When Pd2In [#194] (at 6 GPa) is calculated with PBE, the average DOS within approximately ±0.2 eV of the Fermi level is 0.351 states/eV per atom.
We ran optB88-vdW on SnPTe3 [#12] (remark: doubtful) and found that its average DOS within approximately ±0.2 eV of the Fermi level is 0.185 states/eV per atom.